DFT results

* CaCu6As2 (P4/mmm), +2.25% shear strain between [110] and [001]: r2SCAN mean nearest-neighbour distance 2.497 angstrom
* Tl2PbZn2S4 (C2/m), on the lattice of Cs2PbZn2S4: HSE06 mean nearest-neighbour distance 2.595 angstrom, mean Tl-site bond distance (CN = 14) 3.750 angstrom
* BiTaSe4 (C2/m), on the lattice of BiTaS4: r²SCAN+D3(BJ) mean nearest-neighbour distance 2.605 angstrom
* Hg2Ga3AlIn2 (Immm): r2SCAN (remark: doubtful) mean nearest-neighbour distance 2.927 angstrom
* Pb5Se2I6 (C2/m), on the lattice of Pb5S2I6: r²SCAN+rVV10 mean nearest-neighbour distance 3.049 angstrom, mean Se-site bond distance (CN = 4) 2.850 angstrom
* Hf5TaAg2 (P-4m2), +2.4% uniaxial strain along [001], other dimensions held: r2SCAN mean nearest-neighbour distance 2.796 angstrom, minimum first-shell coordination distance d_min of Ta 2.766 angstrom, maximum first-shell bond length around tantalum 3.314 angstrom
* KTlO (C2/m), +1.6% uniaxial strain along [100], other dimensions held: HSE06 mean nearest-neighbour distance 2.454 angstrom, minimum first-shell coordination distance d_min of O 2.334 angstrom, maximum first-shell bond length around oxygen 2.761 angstrom
* SnCdSeTe (P2_1/m), on the lattice of SnGeSeTe: rev-vdW-DF2 mean nearest-neighbour distance 2.805 angstrom, mean Cd-site bond distance (CN = 3) 2.732 angstrom